Simulation summary

Calculations on monoclinic TlAg$_{2}$RbSe$_{2}$ (space group C2/m) with DFT (PBEsol) yield a total energy minus that of the P$\bar{3}$m1 configuration in which 25% of pairs are unlike of 13.48 meV/atom.